Al(OH)2I·2H2O(010) surface [C2/c], terminated by 2 H, with 2 O beneath, from the bulk band edges / r2SCAN+rVV10 / electron affinity 1.62 eV
InAlTe3 [Cc], F at the Te position (FTe), site 4a at 0.39 0.43 0.65 / hybrid DFT (HSE06) (remark: further charges may be stable) / transition level above valence band (+1/-1) 0.67 eV / transition level below conduction band (+1/-1) 0.93 eV
GaAl(BO3)2(10-14) surface [R-3], terminated by 2 O, with GaAlB2O2 beneath / DFT (r2SCAN) / filled surface states above valence top 0.60 eV / empty surface states below conduction bottom 0.51 eV / tensile surface stress averaged over directions 2.7 N/m
Cu2Ti3O8(111) surface [C2/m], O-terminated, with CuTiO2 beneath, from the bulk band edges / DFT (r2SCAN) / ionization potential 6.77 eV
chalcopyrite ZnSiP2(001) surface [I-42d], terminated by a half-occupied layer of P, with ZnSi beneath, from the bulk band edges / DFT (r2SCAN) / electron affinity 4.36 eV
half-Heusler TiPtGe(100) surface, terminated by a half-occupied layer of Pt, with TiGe beneath, from the bulk band edges / DFT (r2SCAN) / electron affinity 3.70 eV
YWN3 [C2/c], antisite W on the N sublattice (WN), site 8f at 0.13 0.24 0.15 / r2SCAN with HSE06 band edges (remark: further charges may be stable) / unpaired electrons (charge +2) 1 / unpaired electrons (charge +1) 0.00 / unpaired electrons (charge -1) 0.00 / unpaired electrons (charge -2) 1 / unpaired electrons (charge -3) 0.00
BiSbTe3 [R3m], vacancy on the Sb sublattice (VSb) / r2SCAN+rVV10 with HSE06 band edges (remark: further charges may be stable) / transition level above valence band (+1/-3) 0.03 eV / transition level below conduction band (+1/-3) 0.61 eV
monoclinic HfO2 [P21/c], S on O's site next to a vacancy of Hf / hybrid DFT (HSE06) (remark: S_O–v_Hf(0) can rearrange into a lower defect; S_O–v_Hf can rearrange into a lower defect) / net spin moment (charge 0) 0 μB
Na2PtC2(10-10) surface [P-3m1], Na-terminated, with PtC2 beneath, from the bulk band edges / DFT (r2SCAN) / ionization potential 2.99 eV
Sr2CaP2 [Ibam], antisite Ca on the Sr sublattice (CaSr), in the growth that favours it most / r2SCAN+rVV10 with HSE06 band edges / formation energy with Fermi level in mid gap 0.36 eV
ZnSnP14 [Pnma], S on P's site, site 8d at 0.14 0.05 0.12 / hybrid DFT (HSE06) / transition level above valence band (+1/0) 1.50 eV / transition level below conduction band (+1/0) 0.39 eV / transition level above valence band (0/-1) 1.51 eV / transition level below conduction band (0/-1) 0.38 eV